Y3ScRh4 [#229], on the lattice of Y3ScCu4 by GGA-PBE -> average nearest-neighbor distance 2.971 Å, average nearest-neighbor distance at the 8-coordinate Rh site 2.971 Å